Crystal & Symmetry & Functional & Result \\
\hline
hexagonal Y₃Zr₃CoSb₂ & P6̄2m & GGA-PBEsol & enthalpy of formation -0.63 eV per atom \\
orthorhombic CaPbSb₂O₈ & Imm2 & r²SCAN & enthalpy of formation -1.67 eV per atom \\
orthorhombic BiScIrO₆ & Pna2₁ & r²SCAN+rVV10 & maximum atomic magnetic moment μ_max 0.95 μB; magnetization 0.00 T; E(lowest non-FM order) − E(FM) -145 meV per magnetic atom \\
triclinic BaY₂WTe₆ & P1̄ & r²SCAN & enthalpy of formation -1.25 eV per atom \\